IrRhPt$_{10}$ (#139), pressurized to 1.5 GPa by DFT (PBEsol) => lowest Γ-point phonon frequency excluding acoustic modes (imaginary reported as negative) 53.47 1/cm
LaVO$_4$ (#88) by MACE-MPA-0 (machine-learned potential) => lowest Γ-point phonon frequency excluding acoustic modes (imaginary reported as negative) 98.80 1/cm
HfTi2GeO8 (C2/m) by DFT (PBEsol) => lowest Γ-point phonon frequency excluding acoustic modes (imaginary reported as negative) -135.0 1/cm
ThSe$_2$Cl$_2$ (#12), (001) plane strained biaxially by +3%, remaining dimensions unchanged by rVV10 => lowest Γ-point phonon frequency excluding acoustic modes (imaginary reported as negative) 31.53 1/cm
Na2YCuI5Br (P1) by DFT (r2SCAN) => lowest Γ-point phonon frequency excluding acoustic modes (imaginary reported as negative) 31.12 1/cm
RbCu3S2 (C2/m) by hybrid DFT (HSE06) => lowest Γ-point phonon frequency excluding acoustic modes (imaginary reported as negative) 37.77 1/cm
InTaO$_4$ (#65), at the lattice parameters of GaTaO$_4$ by HISS => lowest Γ-point phonon frequency excluding acoustic modes (imaginary reported as negative) -137.7 1/cm
HfTi$_3$Zn$_4$ (#139) by hybrid DFT (HSE06) => lowest Γ-point phonon frequency excluding acoustic modes (imaginary reported as negative) 41.32 1/cm
AuCuAl$_2$O$_4$ (#187), pressurized to 4 GPa by DFT (PBEsol) => lowest Γ-point phonon frequency excluding acoustic modes (imaginary reported as negative) 68.30 1/cm
Ga$_2$S$_3$ (#60) by DFT (r2SCAN) => lowest Γ-point phonon frequency excluding acoustic modes (imaginary reported as negative) 76.79 1/cm
VSe (P63/mmc), -2% uniaxial strain along [0001] by MACE-MPA-0 (machine-learned potential) (remark: not the ground state) => lowest Γ-point phonon frequency excluding acoustic modes (imaginary reported as negative) 156.9 1/cm
H$_4$GeNCl$_3$ (#146), pressurized to 0.5 GPa by HSE06+D3 => lowest Γ-point phonon frequency excluding acoustic modes (imaginary reported as negative) 52.33 1/cm
CaSb$_2$SnO$_6$ (#146), under +2.25% shear between [1$\bar{1}$00] and [0001] by DFT (PBEsol) => lowest Γ-point phonon frequency excluding acoustic modes (imaginary reported as negative) 64.13 1/cm, direction-averaged optical dielectric constant 4.486, zero-frequency electronic refractive index (directional average) 2.118
CaLu$_2$SbN (#123) by DFT (PBEsol) => lowest Γ-point phonon frequency excluding acoustic modes (imaginary reported as negative) 84.35 1/cm
CN (#58), under uniaxial strain of -0.5% in the [010] direction by DFT (PBEsol) => lowest Γ-point phonon frequency excluding acoustic modes (imaginary reported as negative) 287.7 1/cm
GaGeO$_3$ (#162), under uniaxial strain of -2.4% in the [11$\bar{2}$0] direction by DFT (PBEsol) => lowest Γ-point phonon frequency excluding acoustic modes (imaginary reported as negative) 136.9 1/cm, direction-averaged optical dielectric constant 4.080, zero-frequency electronic refractive index (directional average) 2.020